First-principles data

Hg1 Mg2 Se4 Zn1 (space group #121), Va_Mg
functional: r2SCAN+rVV10 with HSE06 band edges
no. of unpaired electrons for defect charge +2: 0.00
no. of unpaired electrons for defect charge 0: 0.00
no. of unpaired electrons for defect charge -1: 1
no. of unpaired electrons for defect charge -2: 0.00

MgSi2B12 (space group Pnma), (100) surface, ending in Mg over 2 Si, from the bulk band edges
functional: hybrid DFT (HSE06)
ionization potential: 5.6 eV

C12H10MgO5S (space group #15)
functional: r2SCAN+rVV10
energy above the hull (EAH): 212 meV atom⁻¹
cohesion energy: 5.13 eV atom⁻¹
density ρ: 1.52 g/cm^3

(001) Cs1 Er1 S4 Si1 surface (space group #19), top layer Cs, then S
functional: r2SCAN+rVV10
outward shift δz of outer Cs atoms with respect to mid-slab: -0.18 Å

Se3 Si1 Sn1 (space group #14), P_Si, optimal growth conditions for forming the defect
functional: r2SCAN+rVV10 with HSE06 band edges
remark: further charges may be stable
formation energy ΔE_f with the Fermi level at the center of the bandgap: 0.94 eV

Al1 In2 Sb3 (space group #119), Va_Al
functional: r2SCAN+rVV10 with HSE06 band edges
remark: further charges may be stable
full width at half maximum of the emission band at 300 K for electron capture at charge +1: 0.26 eV

ZnNiPdF6 (space group P-31c), (10-10) surface, ending in half a plane of Pd2F4 over ZnNiF4, from the bulk band edges
functional: r2SCAN+U
ionization potential: 7.7 eV

wurtzite GaSb (space group P63mc), interstitial Sb
functional: r2SCAN+rVV10 with HSE06 band edges
no. of unpaired electrons for defect charge +1: 0.00
no. of unpaired electrons for defect charge 0: 1
no. of unpaired electrons for defect charge -1: 0.00

GaSeCl (space group Pmn21)
functional: r2SCAN+rVV10
energy above the hull (EAH): 0.0 meV atom⁻¹
cohesion energy: 3.38 eV atom⁻¹
density ρ: 3.98 g/cm^3
measured: GaSeCl (phase not stated): density 3.54 g/cm³

BeZnGe2As4 (space group I-4), (110) surface, ending in BeGeAs2 over As, from the bulk band edges
functional: DFT (r2SCAN)
electron affinity (EA): 4.3 eV

HfO2 (space group Pca21), Al on Hf's site next to Sc on Hf's site
functional: hybrid DFT (HSE06)
remark: shallow levels aren't counted
minimum stable defect charge q: -2 e

B4 O7 Pb1 (space group #31), Be_B, 4b (0.25 0.82 0.97), allowed μ_i giving the lowest defect E_form
functional: r2SCAN with HSE06 band edges
remark: further charges may be stable
energy of formation for net charge +1 with the electron chemical potential at the VBM: 2.17 eV
energy of formation for net charge 0 with the electron chemical potential at the VBM: 1.17 eV
energy of formation for net charge -1 with the electron chemical potential at the VBM: 2.02 eV

(001) perovskite SrHfS3 surface (space group #62), top layer 2 S, then S, from the bulk band edges
functional: DFT (r2SCAN)
electron affinity (EA): 4.3 eV

Ga4 La1 Na1 S8 (space group #70), Va_S, Wyckoff position 32h (0.0, 0.0, 0.58), at the chemical potential limit most favourable to the defect
functional: r2SCAN with HSE06 band edges
remark: further charges may be stable
energy of formation for net charge +2 with the electron chemical potential at the VBM: -1.61 eV
energy of formation for net charge +1 with the electron chemical potential at the VBM: 0.47 eV
energy of formation for net charge 0 with the electron chemical potential at the VBM: 1.79 eV
energy of formation for net charge -1 with the electron chemical potential at the VBM: 4.69 eV
energy of formation for net charge -2 with the electron chemical potential at the VBM: 7.68 eV

(01-1) Cu3 Fe4 O24 V6 surface (space group #1), top layer O, then half a layer of Cu2O2 and VO, from the bulk band edges
functional: hybrid DFT (HSE06)
electron affinity (EA): 4.6 eV

O2 Sn1 Sr1 (space group #59)
functional: r2SCAN+rVV10
single-layer electron affinity: 4.10 eV
layer thickness d (between outermost atomic centres): 5.36 Å
bulk interlayer spacing: 7.27 Å
shortest distance between atoms in adjacent layers: 3.79 Å